## Be2BiI [P3m1]
PET-OMat-S+D3(BJ) (machine-learned potential) results
modulus of rigidity (Hill average): 14.50 GPa
VRH Young's modulus: 36.37 GPa
elastic tensor component C$_{11}$: 65.52 GPa
elastic tensor component C$_{12}$: 43.85 GPa
elastic tensor component C$_{13}$: 0.33 GPa
elastic tensor component C$_{33}$: 33.91 GPa

## BP [No. 194]
GFN1-xTB (tight binding) results
modulus of rigidity (Hill average): 39.03 GPa
VRH Young's modulus: 100.1 GPa
elastic tensor component C$_{11}$: 414.6 GPa
elastic tensor component C$_{12}$: 159.8 GPa
elastic tensor component C$_{13}$: 2.52 GPa
elastic tensor component C$_{33}$: 23.45 GPa
experiment: BP (F-43m): shear modulus = 136 GPa, Young's modulus = 324 GPa

## Pb$_2$SiC [No. 8]
PET-OMAD-S (machine-learned potential) results
modulus of rigidity (Hill average): 14.88 GPa
VRH Young's modulus: 40.99 GPa
Poisson's ratio ν$_H$ in the Hill approximation: 0.377
longitudinal sound velocity v$_l$ (polycrystalline): 2.919 km s⁻¹
S-wave velocity of the polycrystalline material: 1.298 km s⁻¹
θ$_D$ from the mean sound velocity: 157.2 K

## Si-III
GGA-PBEsol results
modulus of rigidity (Hill average): 60.66 GPa
VRH Young's modulus: 148.6 GPa
ΔE relative to Cmcm: 26.02 meV atom⁻¹
Poisson's ratio ν$_H$ in the Hill approximation: 0.225
estimated Vickers hardness (empirical correlation): 9.159 GPa
longitudinal sound velocity v$_l$ (polycrystalline): 8.126 km s⁻¹
experiment: Si (Fd-3m): shear modulus = 68.1 GPa (isotropic-solid value), Young's modulus = 162 GPa, longitudinal speed of sound = 9 km/s (293 K); Si (cubic, Fd-3m): Knoop hardness = 1150 kgf/mm² (298 K); Si (diamond cubic, Fd-3m): Poisson's ratio = 0.28 (300 K, (100) orientation)

## In2GaAlSb4 [Cm]
PET-OMat-S (machine-learned potential) results
modulus of rigidity (Hill average): 22.10 GPa
VRH Young's modulus: 56.10 GPa
Poisson's ratio ν$_H$ in the Hill approximation: 0.269
estimated Vickers hardness (empirical correlation): 3.338 GPa
longitudinal sound velocity v$_l$ (polycrystalline): 3.708 km s⁻¹
S-wave velocity of the polycrystalline material: 2.084 km s⁻¹

## Zr6Au2Cu [C2/m]
EAM (force field) results
remark: doubtful: it relaxed to a cell whose proportions differ from the given one's by over 8%
modulus of rigidity (Hill average): 24.08 GPa
VRH Young's modulus: 67.56 GPa

## Mn$_2$FeCo intermetallic [No. 123]
MEAM (force field) results
modulus of rigidity (Hill average): 53.58 GPa
VRH Young's modulus: 145.2 GPa
elastic tensor component C$_{11}$: 188.2 GPa
elastic tensor component C$_{12}$: 160.7 GPa
elastic tensor component C$_{13}$: 144.6 GPa
elastic tensor component C$_{33}$: 222.7 GPa

## tin zirconium oxide SnZrO$_3$ [No. 221], under 5 GPa
r²SCAN results
modulus of rigidity (Hill average): 84.36 GPa
VRH Young's modulus: 220.7 GPa
elastic tensor component C$_{11}$: 364.5 GPa
elastic tensor component C$_{12}$: 104.8 GPa
elastic tensor component C$_{44}$: 62.77 GPa

## wurtzite AlAs [No. 186]
GGA-PBEsol results
modulus of rigidity (Hill average): 37.86 GPa
VRH Young's modulus: 96.70 GPa
elastic tensor component C$_{11}$: 128.1 GPa
elastic tensor component C$_{12}$: 50.62 GPa
elastic tensor component C$_{13}$: 36.69 GPa
experiment: AlAs (F-43m): shear modulus = 42.4 GPa, Young's modulus = 116 GPa

## platinum palladium germanide PtPdGe [No. 119]
PET-OMat-S (machine-learned potential) results
modulus of rigidity (Hill average): 38.89 GPa
VRH Young's modulus: 107.7 GPa
elastic tensor component C$_{11}$: 194.7 GPa
elastic tensor component C$_{12}$: 148.8 GPa
elastic tensor component C$_{13}$: 136.1 GPa
elastic tensor component C$_{33}$: 172.2 GPa

## rocksalt SnSe
PET-MAD-S 1.6 (machine-learned potential) results
modulus of rigidity (Hill average): 25.98 GPa
VRH Young's modulus: 66.52 GPa
elastic tensor component C$_{11}$: 118.0 GPa
elastic tensor component C$_{12}$: 16.65 GPa
elastic tensor component C$_{44}$: 16.04 GPa
Poisson's ratio ν$_H$ in the Hill approximation: 0.280
experiment: SnSe (Pnma): shear modulus = 9.7 GPa (ultrasonic pulse echo), Young's modulus = 26.4 GPa (ultrasonic pulse echo); SnSe (α, Pnma): Poisson's ratio = 0.22

## SnSi$_5$Ge$_6$ [No. 25]
GFN1-xTB (tight binding) results
modulus of rigidity (Hill average): 36.04 GPa
VRH Young's modulus: 93.22 GPa
Poisson's ratio ν$_H$ in the Hill approximation: 0.293
estimated Vickers hardness (empirical correlation): 5.442 GPa
longitudinal sound velocity v$_l$ (polycrystalline): 5.520 km s⁻¹